Computed values

Formula & Symmetry & Method & Remark & Formation energy [eV/atom] \\
\hline
ordered Sn$_{0.3}$Si$_{0.7}$ & Imm2, no. 44 & PBE & doubtful: it includes the strain energy of another functional's geometry & 0.13 \\
Ni$_3$PtSeTe$_3$ & P3m1, no. 156 & revTPSS & doubtful: it includes the strain energy of another functional's geometry & -0.15 \\
ordered MoS$_{1.5}$Te$_{0.5}$ & P3m1, no. 156 & r2SCAN & doubtful: it includes the strain energy of another functional's geometry & -0.77 \\
Sn$_3$GeSi$_8$ & Cm, no. 8 & RPBE & doubtful: it includes the strain energy of another functional's geometry & 0.16 \\